First-principles data

With hybrid DFT (HSE06), we obtain for interstitial H in corundum-type Mg4Ta2O9 (P-3c1) a (1+/1-) CTL above the VBM of 4.11 eV and a (1+/1-) CTL below the CBM of 1.93 eV.
Calculations on a Nb$_\text{Ti}$ center in ZnTi(BO$_3$)$_2$ (P2$_1$/c, monoclinic) with r²SCAN with HSE06 band edges yield a full width at half maximum of the emission band at room temperature for hole capture at charge 0 of 0.69 eV.
With r²SCAN with HSE06 band edges, we obtain for an Al$_\text{Te}$ center in TeSeO$_4$ (Cc, monoclinic) (remark: further charges may be stable) a (1-/3-) CTL above the VBM of 2.73 eV and a (1-/3-) CTL below the CBM of 1.46 eV.
With DFT (r2SCAN), we obtain for the (101) surface of antiferroelectric NaCN (Pmmn) (ending in CN over Na) a perpendicular relaxation of the outermost nitrogen atoms away from the slab's central plane of -0.14 Å and a perpendicular relaxation of the outermost carbon atoms away from the slab's central plane of -0.13 Å.
Calculations on the (0 2 1) surface of CuNiS$_2$ (Cmc2$_1$, orthorhombic) (terminated by Cu over S) with DFT (r2SCAN) yield a work function of 5.56 eV.
Calculations on a Cl$_\text{O}$ center in ZrOTe (P4/nmm, tetragonal) with r²SCAN+rVV10 with HSE06 band edges (remark: further charges may be stable) yield a (1+/0) CTL above the VBM of 1.25 eV and a donor ionization energy (1+/0) of 0.04 eV.
With hybrid DFT (HSE06), we obtain for a Ca$_\text{Zr}$ center in Ca$_2$ZrO$_4$ (Pbam, orthorhombic) (remark: further charges may be stable) an acceptor ionization energy (0/1-) of 0.52 eV, a (0/1-) CTL below the CBM of 4.95 eV, a (1-/2-) CTL above the VBM of 1.25 eV and a (1-/2-) CTL below the CBM of 4.21 eV.
Calculations on As on C's site next to interstitial H in C (Fd-3m) with hybrid DFT (HSE06) yield a binding energy of the complex (E$_F$ = E$_v$ + E$_g$/2, isolated defects minus complex) of -0.15 eV, a binding energy of the complex (n-type limit, E$_F$ = E$_c$, isolated defects minus complex) of 0.91 eV and a binding energy of the complex (neutral defects, isolated defects minus complex) of 2.29 eV.